DFT results

We ran HSE on CaBe(CO3)2 (C2) and found that its net magnetic moment μ is 0.00 μ_B/atom.
We ran r²SCAN+rVV10 on Bi2O2Se (Pnma) and found that its net magnetic moment μ is 0.00 μ_B/atom.
We ran r²SCAN on AgBiS2 (R-3m, No. 166) and found that its net magnetic moment μ is 0.00 μ_B/atom.
When TlReO4 (C2/m) is calculated with r²SCAN+rVV10, the net magnetic moment μ is 0.00 μ_B/atom.
When Cs2CoSiO4 (Cmc2_1, No. 36) is calculated with GGA-PBE, the net magnetic moment μ is 0.00 μ_B/atom.
We ran r²SCAN on CaAl2P2 (P6_3/mmc, No. 194) and found that its net magnetic moment μ is 0.00 μ_B/atom.
When La3(CN2)4Br (P21/m) is calculated with r²SCAN+rVV10, the net magnetic moment μ is 0.00 μ_B/atom.
When NaEuTi2O6 (P1, No. 1) is calculated with r²SCAN, the net magnetic moment μ is 0.60 μ_B/atom.
When HfOI (Pmmn, No. 59) is calculated with r²SCAN+rVV10, the net magnetic moment μ is 0.00 μ_B/atom.
When NaTi2Se3 (P-3m1) is calculated with r²SCAN, the net magnetic moment μ is 0.00 μ_B/atom.
When BaSr2Cl6 (I4/mmm, No. 139) is calculated with r²SCAN, the net magnetic moment μ is 0.00 μ_B/atom.
When AlGeTe (R-3m) is calculated with r²SCAN+rVV10, the net magnetic moment μ is 0.00 μ_B/atom.
We ran GGA-PBE on SmRu2 (R-3m) (remark: 4f moments left out) and found that its net magnetic moment μ is 0.00 μ_B/atom.
We ran GGA-PBE on KLi2AlF6 (C2/m) and found that its net magnetic moment μ is 0.00 μ_B/atom.
When LaVSe3 (Cmcm, No. 63) is calculated with GGA-PBE, the net magnetic moment μ is 0.00 μ_B/atom.
We ran r²SCAN+rVV10 on NaLi2AlF6 (R3, No. 146) and found that its net magnetic moment μ is 0.00 μ_B/atom.
We ran r²SCAN on Li5Mg4SiAs3 (P-43m, No. 215) and found that its net magnetic moment μ is 0.00 μ_B/atom.
We ran r²SCAN on Li3Mn2P2F (Imm2, No. 44) and found that its net magnetic moment μ is 0.00 μ_B/atom.
When RbAg5Te3 (P4/mmm) is calculated with r²SCAN+rVV10, the net magnetic moment μ is 0.00 μ_B/atom.
We ran GGA-PBE on RbGaTe2 (I4/mcm, No. 140) and found that its net magnetic moment μ is 0.00 μ_B/atom.
When Na2Li4S3 (I4/mmm, No. 139) is calculated with r²SCAN+rVV10, the net magnetic moment μ is 0.00 μ_B/atom.
When SrNiTeO6 (P63) is calculated with r²SCAN+U, the net magnetic moment μ is 0.00 μ_B/atom.
We ran GGA-PBE on Li2TiO3 (Cc, No. 9) and found that its net magnetic moment μ is 0.00 μ_B/atom.
We ran r²SCAN+U on Li5Co2F12 (C2) (remark: the magnetic order is undecided) and found that its net magnetic moment μ is 0.26 μ_B/atom.